According to PBEsol ΔSCF on HSE06 geometries, an added P atom (bonded to 4 Si at 2.33 to 2.37 Å; 3.2 Å into the Si0.75Ge0.25 from the Si0.75Ge0.25/SiO2 interface at the channel's upper face) at P on Si's site with added H (charge 0; 1.9 Å into the Si0.75Ge0.25 from the Si0.75Ge0.25/SiO2 interface at the channel's upper face) in a stack of HfO2/SiO2 on Si0.75Ge0.25(001) strained to Si (remark: atoms' shifts narrowly missed their lab check; one small model of the interface; the alloy is an ordered stand-in) has a phosphorus 2p3/2 core-electron binding energy (ref. Si₀.₇₅Ge₀.₂₅ VBM, single-line experimental calibration) of 129.86 eV.

At the HSE06 ΔSCF on r²SCAN+rVV10 geometries level, a P atom (in C4H10O3P; bonded to 3 O and C) of reacted BuPO3H2 (split into C4H10O3P (on Hf) and H (on O)) on non-crystalline HfO₂ carrying 6.7 OH per nm² of surface (surface coverage 0.42 nm⁻²) (remark: its lab check passed, but had no case like this; one small patch, and a learned potential made the glass; other products may be lower) shows a P 2p3/2 binding energy (referenced to the vacuum level of the adsorbate-free surface, calibrated to one measured line) of 137.61 eV.

At the PBEsol ΔSCF on r²SCAN+rVV10 geometries level, a surface P atom (bonded to 3 In, and to N of the adsorbate; 0.3 Å below the adsorbate-free surface's top heavy atom) beside reacted Sn(NMe2)4 (split into C6H18N3Sn (on In) and C2H6N (on P)) on clean InP(110) surface (surface coverage 0.68 nm⁻²) (remark: its lab check passed, but had no case like this; other products may be lower) shows a P 2p3/2 binding energy (referenced to the vacuum level of the adsorbate-free surface, calibrated to one measured line) of 134.55 eV and a XPS chemical shift of P 2p3/2 from the substrate component of 1.04 eV.

At the r²SCAN ΔSCF on HSE06 geometries level, an added P atom (bonded to 1 O at 1.66 Å, 1 Si at 2.29 Å and 1 Ge at 2.34 Å; 0.5 Å into the Si0.5Ge0.5 from the Si0.5Ge0.5/SiO2 interface at the channel's upper face) at a Si dangling bond (backed by one Ge, one O and one Si) with P in place of the Si (charge 0; 0.5 Å into the Si0.5Ge0.5 from the Si0.5Ge0.5/SiO2 interface at the channel's upper face) in a stack of HfO₂/SiO₂ on (001) Si₀.₅Ge₀.₅ coherently strained to silicon (remark: atoms' shifts narrowly missed their lab check; one small model of the interface; the alloy is an ordered stand-in) shows a phosphorus 2p3/2 core-electron binding energy (ref. Si₀.₅Ge₀.₅ VBM, single-line experimental calibration) of 130.16 eV.